Calculated properties

Task: estimate the r2SCAN on r2SCAN+rVV10 geometries result for the reaction Si-CH3 + H2 → Si-H + CH4 of one molecule with one Si-CH3 bond in hydrogenated amorphous silicon carbon nitride (SiCN:H) with 39 at.% H (model composition Si36N22C28H54) (at one representative 1.87 Å Si–C bond, attacked Si coordinated by 1 H and 3 C, leaving C by 3 H and 1 Si at 105°, 113° and 114° to that bond) (remark: barely checked against measurements; the glass is a bond-switching model; other bonds change too; probably about 0.2 eV too low, to judge by coupled cluster on molecules).
Answer: E(TS) − E(free molecule) − E(empty glass) 2.79 eV and activation barrier ΔE‡ referenced to the molecule's most stable precursor state at the bond 2.84 eV

Task: estimate the PBEsol result for B2 TiRh (Pm-3m) (remark: the lattice has imaginary phonons at 295 K in one or more functionals).
Answer: unit-cell edge length a 3.0711 angstrom
In experiments on it, a = 3.126 Å (CsCl type, 1273 K, X-ray diffraction).

Q: What does HSE06 on r2SCAN+rVV10 geometries give for non-polar orthorhombic (Pbcn) HfO2 with Sn on 3.12% of the cation sites and uncompensated vacancies on 3.12% of the O sites (stress-free, one quasi-random Hf31SnO62 cell) (remark: not checked against measurements)?
A: The E_HOMO − E_HOMO(polar Pca2_1 phase), anion-aligned is -0.05 eV and the conduction band edge relative to that of the polar Pca21 phase, with levels aligned at the anions is 0.08 eV.

Q: What does RPBE//rev-vdW-DF2 give for *Ta(NH2)F5 → *Ta(HF)(NH)F4 on ε-TaN(10-11) (N-terminated) (remark: this method puts whole depositions too far uphill; a bond is so stretched that an adsorbate may be little more than its pieces)?
A: The surface reaction energy ΔE, each adsorbate in its own cell is 0.15 eV.

Q: What does B3LYP-D4/C-PCM give for the Zr-O scission intermediate (ZrO2 model cluster: Zr(OH)2F-OZr(OH)3, etchant: HF, solvent: water) (3 further explicit waters, etchant at 1 mol/L, a path on which the metal first binds the new group; at this point: with the bond whole and a new group other than water on the metal)?
A: The interatomic distance r(Zr-O) for the bond to the departing group is 2.527 angstrom.

Task: estimate the r2SCAN+rVV10 with HSE06 band edges result for interstitial P in In3AlAs4 (P-43m) (an ordered alloy) (remark: a lower state may be missing).
Answer: zero-phonon transition energy for hole capture by the q = 0 defect 0.72 eV and relaxation energy for hole capture in charge state 0 0.65 eV

Q: What does RPBE//rev-vdW-DF2 give for the step in which adsorbed CCHCHCHCHCC and adsorbed O react to give adsorbed CCCHCHCHCC and adsorbed OH on Mo(110)?
A: The activation energy E_a (reference: reactants adsorbed separately) is 2.09 eV.

Task: estimate the HSE06 on r2SCAN+rVV10 geometries result for polar orthorhombic ZrO2 (space group 29) with cation-site Al at 6.25% and compensating O vacancies on 1.56% of the O sublattice ((001)-oriented film at -3% epitaxial strain, biaxial, one Zr30Al2O63 special quasirandom structure, uniform switching through the t-phase).
Answer: calculated band-gap energy (at the transition state) 5.22 eV

Task: estimate the ωB97M-V//ωB97X-D3(BJ) result for the reaction ZnF(OH)(g) → ZnF(g) + OH(g) (remark: not checked against measurements).
Answer: bond dissociation energy (BDE) at 0 K 4.11 eV

Task: estimate the HSE06 on r2SCAN geometries result for the (111) coherent twin boundary in ZnSe (#216) (rotational twin, out-of-plane strain of −3%, with the work done against the resulting stress, held constant, included, one boundary per 35 Å) (remark: not checked against measurements).
Answer: calculated energy gap E_g of the pristine crystal (no fault) 2.418 eV

Q: What does RPBE//rev-vdW-DF2 give for the N(CH3)2 adlayer on the Mo/N-terminated β-Mo2N(001) surface (in-plane cell area 1.08 nm²) (remark: not checked against measurements)?
A: The average formation energy per adsorbate at a coverage of 6.5 nm⁻², relative to gas-phase CH4, NH3 and H2 is 3.20 eV.

Q: What does transition-state theory on r2SCAN on r2SCAN+rVV10 geometries give for one H2 molecule in densified glassy SiO2 (remark: not checked against measurements; the glass is a bond-switching model; uncertain by an order of magnitude or more; a real film may be far more permeable)?
A: The log10 permeability in mol/(m s Pa) at 25 °C (dilute-gas limit, median of 5 cells) is -28.8, the log10 permeability in mol/(m s Pa) at 200 °C (dilute-gas limit, median of 5 cells) is -23.0, the log10 permeability in mol/(m s Pa) at 400 °C (dilute-gas limit, median of 5 cells) is -20.0 and the log10 permeability in mol/(m s Pa) at 900 °C (dilute-gas limit, median of 5 cells) is -17.0.

Task: estimate the r2SCAN result for Y5Si3H (P63/mcm) (r2SCAN structure) (remark: a lower, magnetic state may exist).
Answer: product of bulk resistivity and electron mean free path for current along a, with constant mean free path 42.9 ×10⁻¹⁶ Ω m², (ρ₀λ)_c, constant mean free path 21.2 ×10⁻¹⁶ Ω m² and ratio λ/⟨σ⟩ of mean free path to direction-averaged conductivity (constant λ) 32.0 ×10⁻¹⁶ Ω m²

Task: estimate the RPBE//rev-vdW-DF2 result for the reaction cyclo[CH(SiH3)CHCHCHCH]* → cyclo[CH(SiH2)CHCHCHCH]* + H* on Si-terminated hexagonal MoSi2(10-11) (remark: not checked against measurements).
Answer: surface reaction energy ΔE, each adsorbate in its own cell -0.50 eV

Task: estimate the PBEsol + dilute-defect thermodynamics result for a vacancy on the Si sublattice (V_{Si}) in TiSi2 (#63) (4c Si position, closest atom Si at 2.38 Å) (remark: not checked against measurements).
Answer: effective defect formation energy in the stoichiometric compound at low temperature 1.03 eV

Task: estimate the optB88-vdW//r2SCAN+rVV10 result for butylamine adsorbed on clean tungsten (110) surface (A = 1.13 nm² per cell) (remark: not checked against measurements).
Answer: adsorption energy of the intact molecule, negative when bound -1.64 eV

Q: What does r2SCAN+rVV10 give for alpha-Al2O3 (0001) bearing 15.3 bridging OH per nm², with 5.1 OH per nm² replaced by F (surface area of 1.37 nm² per cell)?
A: The q_F from Bader charge analysis, averaged over added F with 2 Al in the first coordination shell is -0.91 e and the mean F-Al bond distance for added F coordinated to 2 Al is 1.843 angstrom.

Q: What does optB88-vdW//rev-vdW-DF2 give for the step in which adsorbed CH2CH and adsorbed O react to give adsorbed CH2C and adsorbed OH on Pt(111) (remark: the same calculation in rev-vdW-DF2 missed its lab check)?
A: The activation energy E_a (reference: reactants adsorbed separately) is 1.41 eV.

Task: estimate the r2SCAN+rVV10 result for the 3-cation-layer unsupported (011) slab of polar Pmn2_1 HfO2 (surfaces labeled by the direction of P in the as-cut film, nothing adsorbed, axes of the 3.4 × 5.1 × 3.8 Å cell) (remark: this method missed its lab check; the film left that phase as it relaxed, and what it became depends on the search).
Answer: interlayer relaxation between cation layers 1 and 2 relative to the bulk (numbered from the positive polar surface) 3.7 % and interlayer relaxation between cation layers 2 and 3 relative to the bulk (numbered from the positive polar surface) 3.7 %

Task: estimate the PBE0-D3(BJ) result for the gas-phase reaction RuF3 + H2 → RuHF2 + HF (remark: not checked against measurements).
Answer: reaction enthalpy at 298 K -53.8 kJ mol⁻¹ and ΔrS(298 K, 1 bar) 17 J/(mol K)

Q: What does HSE06 give for a self-trapped hole center in the peroxide configuration (q = +2) in amorphous In-Ga-Zn oxide (3:1:1 cation ratio) (located within a few Å of an O atom contributing to the VBM, whose bonds were originally 1.96 Å to Zn and 1.99 and 2.23 Å to In, ε_F at the CBM, relative to the defect-free host) (remark: a learned potential made the glass; not checked against measurements, and a related check on crystals missed; one site in one model)?
A: The E^f (q = +2) is 2.63 eV.

Q: What does r2SCAN give for Mg on Ga's site next to interstitial H in zinc-blende GaP (F-43m) (in its lowest form at each charge) (remark: the pair may not be bound; not checked against measurements)?
A: The lowest eigenvalue of the elastic dipole tensor in charge state -2, with the Fermi level at the VBM (positive for lattice expansion) is 2.6 eV, the middle principal elastic dipole moment at charge -2, Fermi level at VBM (sign convention: positive expands the crystal) is 6.0 eV and the largest principal elastic dipole component, q = -2, Fermi level referenced to and set at the VBM (positive sign for lattice dilation) is 7.0 eV.

Q: What does B3LYP-D4/C-PCM with 12 explicit outer waters give for [SnCl(OH)5]²⁻ in aqueous solution (singlet state, octahedral geometry)?
A: The mean bond length ⟨Sn–Cl⟩ is 2.587 angstrom, the mean Sn–O(hydroxo) distance is 2.077 angstrom, the number of hydrogen bonds donated to outer-sphere water molecules is 4 and the number of H-bonds accepted by the solute from the outer waters is 9.

Task: estimate the ωB97M-V without VV10//ωB97X-D3(BJ) result for gaseous NiCl2(OH2) (name: aquadichloronickel) (remark: not checked against measurements).
Answer: orientationally averaged static electronic polarizability 9.52 Å3

Q: What does r2SCAN on HSE06 geometries give for a vacancy on the Zn sublattice (V_{Zn}) in InGaZnO4 (#10) (Ga and Zn ordered in rows, charge +1, spin 1/2, about C1 symmetry, nucleus: O with 1 O at 1.32 Å, 1 Ga at 2.03 Å and 1 Zn at 2.18 Å, 1.32 Å from the atom with the most spin) (remark: the state is in doubt; in a test radical the isotropic part was over 25% off the all-electron value)?
A: The isotropic part of the ¹⁷O hyperfine tensor is -54.1 MHz and the A_dip(¹⁷O) (A∥ = A_iso + 2A_dip) is -60.3 MHz.

Task: estimate the B2GP-PLYP-D3(BJ)//ωB97X-D3(BJ) result for the gas-phase ion-pair formation e⁻ + YEtCl2 → YEtCl⁺ (rearranged) + Cl⁻ + e⁻ (remark: not checked against measurements).
Answer: 0 K thermochemical threshold energy 7.76 eV

Task: estimate the PBE0-D3(BJ)//ωB97X-D3(BJ) result for the gas-phase dissociation SiMe2(NMe2)2 → SiMe(NMe2)2 + CH3 (remark: not checked against measurements).
Answer: bond dissociation energy (BDE) at 0 K 3.77 eV

Task: estimate the RPBE-D3//r2SCAN+rVV10 result for Br adsorbed on Si(100)-(2×1):H, one H per dimer atom (θ = 0.85 nm⁻²) (remark: not checked against measurements; a bond of the surface opens).
Answer: adsorption energy, negative when adsorption is favourable -1.42 eV and adsorption energy relative to ½ Br2 -0.30 eV

Q: What does optB88-vdW//PBE0-D3(BJ) give for the gas-phase reaction CH3NHCH2CH2N(CH3)CH3 → CH3NHCH2CH2NCH3 + CH3 (remark: not checked against measurements)?
A: The reaction enthalpy at 298 K is 299.5 kJ mol⁻¹.

Q: What does LAK on r2SCAN geometries give for an O atom (neighbours In at 2.21 Å (which has 6 O), In at 2.28 Å (6 O), In at 2.30 Å (5 O), In at 2.32 Å (4 O); 2.46 Å from the defect) at an O vacancy holding one H (charge 0; as H on metal; the missing O was bonded to 3 In; nearest metals In at 1.6 Å, In at 2.1 Å, In at 2.4 Å, In at 3.1 Å and In at 3.8 Å) in a-In2O3 (remark: not checked against measurements; a learned potential made the glass; this form is never the stable one in HSE06)?
A: The ¹⁷O Fermi contact term is -43.5 MHz, the smallest-magnitude principal component of the oxygen-17 hyperfine interaction is -33.4 MHz, the intermediate-magnitude principal value of the ¹⁷O hyperfine tensor is -33.6 MHz and the largest-magnitude principal value of the ¹⁷O hyperfine tensor is -63.5 MHz.

Task: estimate the ωB97X-D3(BJ) result for the gas-phase NbBr5···AlI3 adduct formed prior to ligand exchange to NbBr4I and AlBrI2 (in the singlet electronic state).
Answer: Nb-Br bond length (bond that breaks during the reaction) 2.63 angstrom, niobium-bromine bond order from Mayer analysis for the bond that the reaction breaks 0.71, Al-I bond length (bond that breaks during the reaction) 2.47 angstrom, aluminum-iodine bond order from Mayer analysis for the bond that the reaction breaks 1.13, niobium–iodine distance for the bond that the reaction forms 4.46 angstrom and MBO(Nb–I) for the bond formed during the reaction 0.03

Q: What does r2SCAN+rVV10 with PBEsol's Born charges and ε∞ give for perovskite PbSnO3 (stress-free, space group R3c, pseudocubic axes a ≤ b ≤ c, single domain at 0 K and fixed strain) (remark: not checked against measurements; the cell is polar, so this may be a frozen ferroelectric's response)?
A: The static κ along the a axis is 66.2, the static dielectric constant along b is 65.8 and the static permittivity parallel to the c axis is 65.8.